DFT (PBEsol) run on Zr2CS MAX phase (P63/mmc), (10-11) surface finished: surface energy = 2.1 J/m2
DFT (r2SCAN) run on L10 FePt finished: width of the hyperbolic range of photon energy = 0.00 eV, chroma C* = 3, lightness L* = 82, redness a* = -3, yellowness b* = 1, least plasma energy over polarisations = 6.75 eV
DFT (r2SCAN) run on BaCaMgP2 (Cmc21) finished: shear modulus = 31 GPa, Young's modulus = 77 GPa
DFT (r2SCAN) run on CeB2C (R-3m) finished: bulk modulus = 156 GPa